DFT results

Compound, Space group, Case, Method, Remark, Result
Sn₄ZrS₆Se₄, "P3m1, No. 156", "N(S) (site 4 of 6), 1 out of 18", rVV10, -, net spin moment of the cell 1 μB; largest spin moment on one atom 0.655 μB
TlK₂SbCl₆, "R3, No. 146", "neutral V(K) (site 2 of 2), supercell size: 30 atoms", BLYP, "doubtful: the moment doesn't fit the electron count, so bands are partly filled on this k-mesh", net spin moment of the cell 0.726 μB; largest spin moment on one atom 0.085 μB
K2ThF6, P-62m, "neutral F vacancy (10-fold site), 27-atom cell", DFT-PBEsol, -, net spin moment of the cell 1 μB; largest spin moment on one atom 0.112 μB
IrNi₂MgO₆, "R3, No. 146", "Co(Ni) (site 1 of 2), 1 out of 8", DFT-r2SCAN, doubtful, net spin moment of the cell 3 μB; largest spin moment on one atom 1.369 μB
YKSiS₄, "P2₁, No. 4", "Zr(Y), 1 out of 4", DFT-PBEsol, -, net spin moment of the cell 1 μB; largest spin moment on one atom 0.486 μB
BiAlMg₂O₆, "R3, No. 146", "neutral V(Bi), supercell size: 40 atoms", PBEsol+D3(BJ), -, net spin moment of the cell 5.003 μB; largest spin moment on one atom 0.573 μB
GaCrInF₆, "C2, No. 5", "neutral Inᵢ, supercell size: 27 atoms", DFT-PBEsol, -, net spin moment of the cell 11 μB; largest spin moment on one atom 3.116 μB
Bi2OS2, P4/nmm, "C substituting for S (4-fold site), 12.5% C", DSH, doubtful, net spin moment of the cell 2 μB; largest spin moment on one atom 1.475 μB
GaSBr, "Pmn2₁, No. 31", "Pb(Ga), 1 out of 8", MS0, -, net spin moment of the cell 1 μB; largest spin moment on one atom 0.297 μB
In2Ga3N5, Imm2, "Cd substituting for Ga (site 2 of 2), 1 in 9", DFT-r2SCAN, "doubtful: the moment doesn't fit the electron count, so bands are partly filled on this k-mesh", net spin moment of the cell 0.741 μB; largest spin moment on one atom 0.132 μB
Co₂RuHfB, "P2/m, No. 10", "C(B), 1 out of 6", DFT-PBEsol, -, net spin moment of the cell 4.615 μB; largest spin moment on one atom 0.441 μB
Sn₃HfS₆Se₂, "C2/m, No. 12", "As(S) (next to 3 Sn), 1 out of 12", DFT-PBEsol, doubtful, net spin moment of the cell 0.368 μB; largest spin moment on one atom 0.089 μB
GaMnLa₃S₇, "P6₃, No. 173", "neutral Oᵢ, supercell size: 24 atoms", MGGAC, not the ground state, net spin moment of the cell 10 μB; largest spin moment on one atom 4.412 μB
Al₄Cu₂Rh, "Cmmm, No. 65", "Fe(Cu), 1 out of 8", HSE12s, doubtful, net spin moment of the cell 2.288 μB; largest spin moment on one atom 2.635 μB
ZrGeO₄, "I4₁/a, No. 88", "W(Zr), 1 out of 4", SOGGA, "doubtful: the run may have ended in a false, metastable or unconverged electronic or spin state", net spin moment of the cell 1.999 μB; largest spin moment on one atom 1.450 μB
AlWO₄, "C2/m, No. 12", "Ag(W), 1 out of 8", AM05, -, net spin moment of the cell 0.999 μB; largest spin moment on one atom 0.450 μB
ordered ZnIn₀.₅Al₁.₅O₄, "R3̄m, No. 166", "Cd(In), 1 out of 4", DFT-r2SCAN, -, net spin moment of the cell 1 μB; largest spin moment on one atom 0.116 μB
NaC₄N₃, "P1̄, No. 2", "B(C) (site 2 of 4), doped with 6.25% boron", WC, -, net spin moment of the cell 0.996 μB; largest spin moment on one atom 0.377 μB
KNaMg2P2, P4mm, "neutral Na-on-Mg antisite, 24-atom cell", DFT-PBEsol, -, net spin moment of the cell 0.999 μB; largest spin moment on one atom 0.152 μB
Ga₂MnTa₃C₂, "P3m1, No. 156", -, DFT-HSE06, doubtful, net spin moment of the cell 11.67 μB
FeCsF₄, "P4/nmm, No. 129", "Ba(Cs) (site 2 of 2), 1 out of 4", PBEsol+SOC, not the ground state, "net spin moment of the cell 18.99 μB; largest spin moment on one atom 4.063 μB; largest orbital moment on one atom, in size 0.049 μB"
chalcopyrite ZnSiP2, I-42d, "Na substituting for Zn, 1 in 8", WC, -, net spin moment of the cell 1 μB; largest spin moment on one atom 0.078 μB
CrPO5, Cc, "W substituting for Cr, 1 in 4", DFT-PBEsol, -, net spin moment of the cell 4 μB; largest spin moment on one atom 1.381 μB
triclinic AgZn3GaS5, P1, "B replacing Zn (site 1 of 6), sublattice concentration 1/12", DFT-PBEsol, "doubtful: the moment doesn't fit the electron count, so bands are partly filled on this k-mesh", net spin moment of the cell 0.889 μB; largest spin moment on one atom 0.190 μB